{"formula": "LaCuMgFeO6(010)", "sg": "Pc", "case": "outermost layer 2 O, subsurface MgO", "xc": "r2SCAN meta-GGA", "occupied surface-state energy relative to the VBM [eV]": 0.17, "average surface stress (f_xx + f_yy)/2 (positive in tension) [N/m]": 1.4}
{"formula": "BaAg4Te3", "sg": "P4/mmm", "case": "(100) surface, ending in half a plane of Ag2Te2 over BaAg2Te", "xc": "r2SCAN+rVV10", "occupied surface-state energy relative to the VBM [eV]": 0.32, "average surface stress (f_xx + f_yy)/2 (positive in tension) [N/m]": -0.4}
{"formula": "Sr3Al4O9(100)", "sg": "P-1", "case": "outermost layer O, subsurface Sr", "xc": "r2SCAN meta-GGA", "occupied surface-state energy relative to the VBM [eV]": 0.31, "depth of empty surface states below the conduction band minimum [eV]": 0.37, "average surface stress (f_xx + f_yy)/2 (positive in tension) [N/m]": 0.5}
{"formula": "La2O(CN2)2", "sg": "C2/c", "case": "(110) surface, ending in N over C", "xc": "r2SCAN meta-GGA", "occupied surface-state energy relative to the VBM [eV]": 0.26, "average surface stress (f_xx + f_yy)/2 (positive in tension) [N/m]": 0.4}
{"formula": "LiTaF6", "sg": "R-3", "case": "(11-26) surface, ending in F over 2 F", "xc": "r2SCAN meta-GGA", "occupied surface-state energy relative to the VBM [eV]": 0.48, "average surface stress (f_xx + f_yy)/2 (positive in tension) [N/m]": 0.1}
{"formula": "triclinic RuP4(22-1)", "case": "outermost layer 2 P, subsurface Ru3P8", "xc": "r2SCAN meta-GGA", "occupied surface-state energy relative to the VBM [eV]": 0.21, "depth of empty surface states below the conduction band minimum [eV]": 0.70, "average surface stress (f_xx + f_yy)/2 (positive in tension) [N/m]": 0.7}
{"formula": "SrVHTeO6(001)", "sg": "P2_1/c", "case": "outermost layer H, subsurface O (out of TeO), O, O, Te (out of TeO) and VO", "xc": "r2SCAN meta-GGA", "occupied surface-state energy relative to the VBM [eV]": 0.24, "average surface stress (f_xx + f_yy)/2 (positive in tension) [N/m]": 0.4}
{"formula": "Ca2ZrO4", "sg": "Pbam", "case": "(111) surface, ending in 2 O over CaO", "xc": "r2SCAN meta-GGA", "occupied surface-state energy relative to the VBM [eV]": 0.26, "depth of empty surface states below the conduction band minimum [eV]": 0.47, "average surface stress (f_xx + f_yy)/2 (positive in tension) [N/m]": 0.2}